* cubic tin selenide (Pm-3m), in the PbSe lattice: PBEsol density of states within about 0.2 eV of the Fermi energy 0.512 states/eV per atom, average vF 6.491 10⁵ m/s
* orthorhombic Pd3Cu3Au2 (Cmmm), (001) in-plane biaxial strain of +1%: LAK density of states within about 0.2 eV of the Fermi energy 0.369 states/eV per atom
* La2GaTe (P4/mmm): AM05 density of states within about 0.2 eV of the Fermi energy 0.732 states/eV per atom, average vF 3.681 10⁵ m/s, relative energy vs. the Cmcm polymorph 72.45 meV/atom
* tetragonal NbCo2Cu (I4/mmm), in the MoCo2Cu lattice: HSE06 density of states within about 0.2 eV of the Fermi energy 0.369 states/eV per atom, DOS spin polarization near EF -36.98 %, largest on-site spin moment 1.175 Bohr magnetons
* orthorhombic ordered Ta0.125Nb0.875 (Immm): HSE06 density of states within about 0.2 eV of the Fermi energy 1.216 states/eV per atom
* monoclinic Ta2GaCl6 (C2/m), (001) in-plane biaxial strain of -1%: LDA density of states within about 0.2 eV of the Fermi energy 0.184 states/eV per atom
* tetragonal Ti2WP2 (P4/mbm): HSE06 density of states within about 0.2 eV of the Fermi energy 0.372 states/eV per atom, VRH shear modulus G 120.6 GPa, polycrystalline Young's modulus (Hill) 301.7 GPa, elastic constant C11 367.6 GPa, elastic constant C12 105.6 GPa, elastic constant C13 139.0 GPa
* tetragonal Y2ZnSi (P4/mmm), in the La2ZnSi lattice: HSE06 (remark: doubtful) density of states within about 0.2 eV of the Fermi energy 0.460 states/eV per atom